We ran PBEsol on HSE06 geometries on a pair made of tin at a substitutional site and the hydrogen interstitial (Sn_Si–H_i) in c-Si (charge 0, spin 1/2, about C3v symmetry, nucleus: Si with 1 H at 1.56 Å, 3 Si at 2.34 to 2.35 Å and 1 Sn at 2.83 Å, 2.83 Å from the atom with the most spin) (remark: this charge is never the stable one; sensitive to the k-mesh; the isotropic part lacks core polarization) and found that its isotropic hyperfine interaction with the ²⁹Si nucleus is -15.4 MHz and its ²⁹Si anisotropic hyperfine parameter b (with A∥ = a + 2b) is -0.78 MHz.